Fe₂IrW (space group P4/mmm)
functional: r2SCAN
W 5d orbital occupancy per atom: 5.1
DOS-weighted average of E − EF over occupied W 5d states: -3.32 eV
Fe 3d orbital occupancy per atom: 6.7
DOS-weighted average of E − EF over occupied Fe 3d states: -2.88 eV
Ir 5d orbital occupancy per atom: 7.9
DOS-weighted average of E − EF over occupied Ir 5d states: -3.99 eV

Cl₆HgRbTl (space group P312)
functional: r²SCAN+rVV10
Rb 4p orbital occupancy per atom: 6.0
occupied Rb 4p band center relative to the valence band maximum: -8.51 eV
Tl 6s orbital occupancy per atom: 1.0
occupied Tl 6s band center relative to the valence band maximum: -5.87 eV
Tl 6p orbital occupancy per atom: 1.3
Hg 5d orbital occupancy per atom: 10